Computed values

fluorinated monoclinic HfO<sub>2</sub>(-111) with a surface F density of 18.3 × 10¹⁴ cm⁻², C atom (bonded to O and Co; C-O 1.14 Å, C-Co 1.80 Å; one of 5 alike) of intact adsorbed dicobalt hexacarbonyl tert-butylacetylene, coverage = 0.76/nm2 by r2SCAN ΔSCF on r2SCAN+rVV10 geometries (remark: its lab check passed, but had no case like this; the surface is metastable, as it has a lower form; a bond of the surface opens; less sure, as electrons probably drifted into a level that the hole pulls down) => C 1s binding energy (referenced to the vacuum level of the adsorbate-free surface, calibrated to one measured line) 293.21 eV